| formula | case | functional | remark | ETS relative to the gas-phase reactant [eV] |
|---|---|---|---|---|
| the reaction SiH(CH3)3* → Si(CH3)3* + H* on Mo(110) precovered with 8.0 Cl per nm² | 1.12 nm² cell | RPBE//rev-vdW-DF2 | the layer rearranges into a higher form than its reference, and a lower one may exist | 1.91 |
| step CH3CH2I* → CH2CH2I* + H* on p-cymene-precovered Ru(0001) (0.6 p-cymene/nm²) | 1.59 nm² cell, cymene: p-cymene | rev-vdW-DF2 | this method missed its lab check on clean surfaces' barriers; any barrier to entering the layer is left out; the saddle is mainly another motion than the bond's breaking; a reactant or product has no intact minimum; further bonds break past the saddle | -1.15 |
| reaction Rh(EtCp)(cod)* → Rh(cod)* + (EtCp)* on Rh(111) precovered with 5.7 NH per nm² | 1.57 nm² cell, cod: 1,5-cyclooctadiene | optB88-vdW//rev-vdW-DF2 | the same calculation in rev-vdW-DF2 missed its lab check on clean surfaces' barriers; any barrier to entering the layer is left out; the saddle is mainly another motion than the bond's breaking | 0.08 |
| the reaction CH3CH2I* → CH3CHI* + H* on Ir(111) precovered with 11.6 F per nm² | 1.03 nm² cell | rev-vdW-DF2 | this method missed its lab check on clean surfaces' barriers; any barrier to entering the layer is left out | -1.62 |